Calculated properties

Ti8C2N3(221) slab in C2/m, outermost layer Ti8C2N3, subsurface Ti8C2N3 by DFT-r2SCAN → scalar surface stress ½ Tr f (positive if tensile) 2.6 N/m
Ga4Mn(110) slab in Im-3m, outermost layer a half layer of Ga, subsurface MnGa2 by DFT-r2SCAN → scalar surface stress ½ Tr f (positive if tensile) -0.3 N/m